α-beryllium monoxide, tantalum interstitial (Ta_i); HSE06 hybrid DFT (remark: the guest may have taken a host atom's site); distance from the Ta atom to its nearest neighbour, O (charge +4) 1.86 Å; distance from the Ta atom to its nearest neighbour, O (charge +3) 1.90 Å; distance from the Ta atom to its nearest neighbour, O (charge +1) 1.96 Å